N vacancy in the vicinity of the a-Si3N4/a-Al2O3 interface, 1.2 Å deep in the a-Si3N4 layer measured from interface 2, bonded to 3 Si
functional: DFT (r2SCAN)
remark: one site in one model; the defect moves or rebonds away from this site; the same calculation in HSE06 missed its lab check
(+1/-1) charge transition level above the a-Si3N4 VBM: 1.68 eV

hexagonal cadmium selenide (CdSe) (P6_3mc), WZ, [2-1-10] tension, other σ_ij = 0
functional: DFT (r2SCAN)
stored elastic energy at 15% elongation: 64.3 meV/atom
stored elastic energy at 17.5% elongation: 82.3 meV/atom
stored elastic energy at 20% elongation: 100.8 meV/atom
stored elastic energy at 21.4% elongation: 111.2 meV/atom
stored elastic energy at 22% elongation: 115.9 meV/atom
stored elastic energy at 22.5% elongation: 119.1 meV/atom

Li atom adsorbed on the surface of a freestanding 1T-HfS2 monolayer
functional: rev-vdW-DF2
remark: depends on the cell's size; not checked against measurements
defect formation energy in the neutral charge state, with the Li chemical potential set by bcc Li: -1.31 eV

one F atom replacing one O atom in amorphous Ga-Zn oxide (Ga:Zn atomic ratio 5:1), at the oxygen site whose three bonds to gallium measured 1.85, 1.85 and 1.89 Å before defect formation
functional: HISS
remark: a learned potential made the glass; not checked against measurements; one site in one model; it settled at another place or with other bonds
Fermi level, counted upwards from the conduction band minimum, at which the ion takes two electrons and parts into a neutral O vacancy and a distant ion (charge +1): -0.44 eV

orthorhombic nickel monosilicide (NiSi) (Pnma), Rh diffusing by the vacancy mechanism, Ni sublattice, paired with V_Ni, lattice parameters b < a < c
functional: DFT (r2SCAN)
remark: not checked against measurements; activation energies built on it missed their lab check
E_m along [010]: 2.67 eV
upper limit on the migration energy for diffusion in all three dimensions: 2.76 eV
energy of the highest solute–vacancy exchange transition state above the lowest-energy solute–vacancy pair: 2.67 eV

cassiterite (tin dioxide), substitutional Y on the Sn site, charge +1, spin 1, about C2v symmetry, nucleus: O with 2 Sn at 2.04 Å and 1 Y at 2.18 Å, 3.01 Å from the atom with the most spin, mean of 2 alike
functional: PBEsol on HSE06 geometries
remark: not a gapped ground state in this method
¹⁷O hyperfine coupling (A_xx + A_yy + A_zz)/3: -1.02 MHz
anisotropic ¹⁷O hyperfine coupling constant b (A∥ = a + 2b): -2.66 MHz
net unpaired spin inside the atomic Voronoi polyhedron: 0.044 electrons

4H-SiC (P63mc), As on Si's site next to Sc on Si's site, 4H polytype, charge +1, spin 1/2, on the hexagonal site of Si and the quasi-cubic site of Si, about Cs symmetry, nucleus: C with 4 Si at 1.87 to 1.90 Å, 2.79 Å from the atom with the most spin, mean of 2 alike
functional: PBEsol on HSE06 geometries
A_iso(¹³C): 9.29 MHz
b(¹³C) (where A∥ = a + 2b): 6.89 MHz
net unpaired spin inside the atomic Voronoi polyhedron: 0.064 electrons

intermediate in the gas-phase reaction In(CH3)3 + Si2Cl6 → In(SiCl3)(CH3)2 + SiCl3CH3, singlet, whose only reacting bonds are the old Si-Si and the new Si-C
functional: ωB97M-V//ωB97X-D3(BJ)
remark: not checked against measurements
H(298 K) − ΣH(free reactants, 298 K): 35.9 kJ mol⁻¹

β-Si3N4(0001) with NH2 and NH coverages of 6.0 and 6.0 nm⁻², band of the Mo-N stretch of N bonded to Mo and Si (mixed with the Si-N stretch of N bonded to Mo and Si; twist of NH2 bonded to two Si; one mode per cell) at the reacting site after the step N-MoF5* + NH3 → N-MoF4(NH2)* + HF (earlier: MoF6 binds at N-H and loses F as HF; one surface proton had also moved), cell area 1.5 nm²
functional: rev-vdW-DF2
remark: such values missed their lab check in r2SCAN+rVV10; the product may have lower forms
harmonic vibrational frequency: 1060 cm-1

amorphous oxide with a metal composition of In:Ga:Zn = 5:1:6, O atom (neighbours In at 2.02 Å (which has 5 O), In at 2.08 Å (5 O), In at 2.17 Å (6 O), In at 2.58 Å (6 O)), sample 6, generated by quenching, no defect introduced, smeared by 1 eV, energy axis anchored to the peak position measured for ZnO
functional: LAK with a full core hole on r2SCAN geometries
remark: such values missed their lab check; a learned potential made the glass
O K-edge absorption onset at a cross section of 0.25 Mb: 531.17 eV
spectral centroid E_c of the oxygen K-edge absorption in the range 528 to 548 eV: 538.27 eV
O K-edge XAS peak position (1st of 2 peaks): 532.9 eV
O K-edge absorption peak energy (2nd of 2 peaks): 539.4 eV

amorphous indium gallium oxide with an atomic In:Ga ratio of 1:2, O atom (bonded to 2 In and 2 Ga; 4.00 Å from the defect) at interstitial H (charge -1; as H on metal; nearest metals In at 1.8 Å, Ga at 2.3 Å, Ga at 2.5 Å, In at 3.0 Å and In at 3.1 Å)
functional: DFT (r2SCAN)
remark: such values missed their lab check; a learned potential made the glass; usually not the lowest form at this charge
¹⁷O quadrupolar coupling constant C_Q: -2.98 MHz
electric field gradient asymmetry parameter: 0.79

reaction Mo((CH3)3CN)2(N(CH3)2)2* + O* → Mo(CH3C(CH2)(CH3)N)((CH3)3CN)(N(CH3)2)2* + OH* on Mo(321) precovered with 7.8 O per nm², surface cell area 1.67 nm²
functional: r2SCAN+rVV10//rev-vdW-DF2
remark: the same calculation in rev-vdW-DF2 missed its lab check on clean surfaces' barriers; the layer rearranges into a higher form than its reference, and a lower one may exist; it may split as it lands
activation energy E_a (reference: reactants adsorbed separately): 1.40 eV

zircon-type hafnium silicate, substitutional vanadium on the Hf site, charge -2, spin 3/2, about C2v symmetry, nucleus: O with 1 Si at 1.60 Å, 1 V at 2.12 Å and 1 Hf at 2.16 Å, 2.12 Å from the atom with the most spin, mean of 2 alike
functional: r2SCAN on HSE06 geometries
remark: in a test radical the isotropic part was over 25% off the all-electron value
¹⁷O hyperfine coupling (A_xx + A_yy + A_zz)/3: 2.41 MHz
anisotropic ¹⁷O hyperfine coupling constant b (A∥ = a + 2b): 0.20 MHz

near-interface N_O in an a-Al2O3/a-InGa3Zn2O8 stack, 0.2 Å from interface 1 in a-InGa3Zn2O8, coordinated by 1 Al, 1 Ga and 1 Zn
functional: hybrid DFT (HSE06)
remark: one site in one model; a metastable level; the glass itself may hold the carrier; includes a wider rearrangement of the stack; not converged with the cell's size; this method missed its lab check; includes rebonding
unrelaxed trap level (+1 → +2, initial-state geometry) above the valence band top of amorphous InGa3Zn2O8: 0.11 eV
Franck-Condon shift in the final state of the +1 → +2 charge transition: 2.32 eV
mass-weighted atomic displacement on charge capture or emission, ΔQ (+2/+1): 19.5 amu^½ Å

bixbyite indium oxide (Ia-3), defect pair of substitutional Zn on the In site and substitutional Zn on the In site, charge -1, spin 1/2, on the In site with 6 O at a mean 2.18 Å and the In site with 6 O at a mean 2.19 Å, about C1 symmetry, nucleus: O with 3 In at 2.15 to 2.21 Å and 1 Zn at 2.25 Å, 2.53 Å from the atom with the most spin
functional: r2SCAN on HSE06 geometries
remark: this charge is never the stable one
e²qQ/h for ¹⁷O: -2.64 MHz
net unpaired spin inside the atomic Voronoi polyhedron: 0.202 electrons

Si42C10O64 model of amorphous silicon oxycarbide containing 9 at.% carbon and no hydrogen, reaction Si-O + CH3OH → Si-OCH3 + H-O of one molecule with one Si-O bond, for one 1.67 Å Si–O bond chosen for its low-energy transition state, attacked Si coordinated by 4 O, leaving O by 2 Si, Si–O–Si angle 158°
functional: r2SCAN+rVV10
remark: the glass is a bond-switching model
zero-point energy correction to the transition-state energy relative to the free gas and the empty glass: 0.01 eV
ZPE correction to the reaction energy (from the gas-phase molecule and pristine glass): 0.06 eV